compound  space group  method  remark  result
InGa2O3N  R3m  an optimally tuned hybrid (PBE-based, with a spin-orbit correction)  -  offset of the lowest direct gap above the band gap, calculated with the optimally tuned hybrid 0.00 eV
RbCu2PaS4  Ama2  an optimally tuned hybrid (PBE-based, with a spin-orbit correction)  -  offset of the lowest direct gap above the band gap, calculated with the optimally tuned hybrid 0.00 eV
tetragonal ordered Ga₀.₅Al₀.₅Sb  P-4m2  an optimally tuned hybrid (PBE-based, with a spin-orbit correction)  -  offset of the lowest direct gap above the band gap, calculated with the optimally tuned hybrid 0.16 eV
trigonal MgBe₃Po₂Te₂  P3m1  an optimally tuned hybrid (PBE-based, with a spin-orbit correction)  -  offset of the lowest direct gap above the band gap, calculated with the optimally tuned hybrid 0.51 eV
rocksalt CaO  -  an optimally tuned hybrid (PBE-based)  -  offset of the lowest direct gap above the band gap, calculated with the optimally tuned hybrid 0.44 eV; SR exact-exchange weight from optimal tuning 28.0 %; spread of the WF selected for tuning 1.14 Å²
B1 MgO  -  an optimally tuned hybrid (PBE-based)  -  offset of the lowest direct gap above the band gap, calculated with the optimally tuned hybrid 0.00 eV; SR exact-exchange weight from optimal tuning 34.4 %; spread of the WF selected for tuning 0.88 Å²
orthorhombic La₂SmO₃I₃  Cmme  an optimally tuned hybrid (PBE-based)  4f levels left out  offset of the lowest direct gap above the band gap, calculated with the optimally tuned hybrid 0.03 eV; SR exact-exchange weight from optimal tuning 46.9 %; spread of the WF selected for tuning 2.47 Å²
tetragonal Na₂LiBiO₄  P4₂/mnm  an optimally tuned hybrid (PBE-based, with a spin-orbit correction)  -  offset of the lowest direct gap above the band gap, calculated with the optimally tuned hybrid 0.17 eV
Zn5S3F4  C2221  an optimally tuned hybrid (PBE-based, with a spin-orbit correction)  -  offset of the lowest direct gap above the band gap, calculated with the optimally tuned hybrid 0.00 eV
rhombohedral Ag₃TaTe₃Se  R3m  an optimally tuned hybrid (PBE-based, with a spin-orbit correction)  -  offset of the lowest direct gap above the band gap, calculated with the optimally tuned hybrid 0.55 eV